r2SCAN predicts that the Ca-Rh-Pt-Sn compound Ca₂Rh₃PtSn₄ (#115) has an electric field gradient (EFG) V_zz at platinum nuclei of 7.69 ×10²¹ V/m² and a (V_xx − V_yy)/V_zz at the Pt site of 0.00.
r²SCAN+U gives CuHgMn2O6 (C2/m) an electric field gradient (EFG) V_zz at mercury nuclei of -56.3 ×10²¹ V/m² and a (V_xx − V_yy)/V_zz at the Hg site of 0.18.